DFT results

(10-2)-oriented AcSiSe3 surface (P21/c) by r2SCAN+rVV10 -> surface formation energy 0.5 J/m2
(213)-oriented Sn7Be8SiAs16 surface (I-4) by r2SCAN meta-GGA -> surface formation energy 0.9 J/m2
Mg6AuIn3 (P4/mmm), (110) surface by r2SCAN meta-GGA -> surface formation energy 0.7 J/m2
(210)-oriented pyrite platinum diphosphide surface by r2SCAN meta-GGA (remark: may be polar) -> surface formation energy 2.0 J/m2
Tb2Sn2O7 (terbium stannate) (Fd-3m), (111) face by r2SCAN meta-GGA -> surface formation energy 1.4 J/m2
(10-11)-oriented InBi3O6 surface (R-3) by r2SCAN meta-GGA -> surface formation energy 0.5 J/m2
FeNbSe3 (P-31c), (0001) surface by r2SCAN+rVV10 -> surface formation energy 0.5 J/m2
(310)-oriented Zn3HgS4 surface (P-43m) by r2SCAN+rVV10 -> surface formation energy 0.7 J/m2